Calculated properties

Al on Si's site next to a vacancy of C in 4H-SiC (space group P63mc) (in its lowest form at each charge) was studied in HSE06 (remark: the spin is unsure; not checked against measurements), where its transition level above the valence band top at a hydrostatic volume change of -1.5% (0/-1) equals 2.416 eV, its transition level above the valence band top at a hydrostatic volume change of +1.5% (0/-1) equals 2.441 eV, its transition level above the valence band top at -2% biaxial strain in the (001) plane (0/-1) equals 2.220 eV, its transition level above the valence band top at +2% biaxial strain in the (001) plane (0/-1) equals 2.412 eV, its transition level above the valence band top at -1% strain under uniaxial stress along [100] in the most favourable orientation (0/-1) equals 2.294 eV and its transition level above the valence band top at +1% strain under uniaxial stress along [100] in the most favourable orientation (0/-1) equals 2.384 eV.